Calculated properties

With DFT-HSE06, we obtain for Ta5VCo10 (No. 71) (+3% biaxial strain in (001), no Poisson relaxation) a calculated band gap of 0.0 eV.
Calculations on BaLuTe2Br (P4/mmm) with DD-PBE0 yield a calculated band gap of 1.4 eV.